Crystal, Symmetry, Case, Method, Remark, Result
Co4ZnGa3, No. 123, "(110) surface, 4.0 Å thick film", GGA-PBEsol, -, net magnetization 0.53 μB/atom
CaPd4Bi2, P42/mnm, -, GGA-PBEsol, -, DOS within ~0.4 eV of E_F 0.534 states/eV per atom
Cd2SSe, No. 160, "neutral missing cadmium atom (site 2 of 8), supercell size: 48 atoms, reference: pure elements", SevenNet-l3i5 (machine-learned potential), -, ΔE_f 3.16 eV
Ti2Co3Al, No. 65, "(100) surface, 8.2 Å thick film", r2SCAN+rVV10, doubtful, DOS within ~0.2 eV of E_F 0.481 states/eV per atom; spin polarization P close to the Fermi level -2.20 %; highest spin magnetic moment among all atomic sites 1.298 Bohr magnetons
V4AuCuC2, No. 187, -, GAM, doubtful: it includes the strain energy of another functional's geometry, ΔE_f 0.01 eV per atom
InGaAsSb, No. 8, "(010) surface, 10.8 Å thick film", sX-LDA, -, IP 5.17 eV
Sc4As3Se, No. 65, -, r2SCAN+D3(BJ)-ATM, -, DOS within ~0.4 eV of E_F 0.257 states/eV per atom
Sc4C2F, No. 166, "neutral interstitial fluorine, supercell size: 28 atoms, reference: pure elements", r²SCAN, "doubtful: the cells may differ in a second way, such as a distortion that only some of them made, so their differences needn't come from the stated change", ΔE_f -6.70 eV
Mo3Zn2N, No. 213, -, GGA-PBEsol, -, bulk modulus B 247 GPa
HfZrSn, P4/nmm, -, GGA-PBEsol, -, computed energy band gap 0.00 eV
Ca3Pd4Al4, I-42m, "Zn substituting for Pd, 1 in 12", HSE, -, ΔE_sub 1.47 eV
RhPt5, No. 65, "(100) surface, 7.8 Å thick film", r²SCAN, -, average nearest-neighbor distance ⟨d_NN⟩ 2.713 angstrom; slab thickness between the outermost nuclei 5.743 angstrom; minimum interatomic distance 2.698 angstrom
TiNiCu2, -, "slab cut parallel to the (001) plane, ~10 Å slab cut parallel to {001} of the tetragonal parent structure, with Al occupying the outermost Cu sites", vdW-DF-cx, -, DOS within ~0.2 eV of E_F 0.480 states/eV per atom
Gd3InO6, No. 36, "neutral missing gadolinium atom (site 1 of 2), supercell size: 40 atoms, reference: pure elements", r²SCAN, doubtful: it includes the strain energy of another functional's geometry, ΔE_f 14.52 eV
ZrPtSe2Te2, No. 164, "neutral missing selenium atom, cell size N_atoms = 24", HSE06+D3(BJ), -, DOS within ~0.4 eV of E_F 0.244 states/eV per atom
Mg5Sn2, No. 72, "(110) surface, 13.1 Å thick film", r²SCAN, -, average nearest-neighbor distance ⟨d_NN⟩ 2.973 angstrom; slab thickness between the outermost nuclei 11.59 angstrom; minimum interatomic distance 2.899 angstrom